First-principles data

With WC, we obtain for MgCd$_{3}$S$_{3}$Se in No. 42 (remark: doubtful: it includes the strain energy of another functional's geometry) an energy relative to the ordered Pmmm structure of -2.584 meV atom⁻¹.
Calculations on HfZr$_{2}$TiN$_{4}$ in No. 25 with r²SCAN+SOC (remark: doubtful: it includes the strain energy of another functional's geometry) yield an energy relative to the ordered Pmmm structure of -9.969 meV atom⁻¹.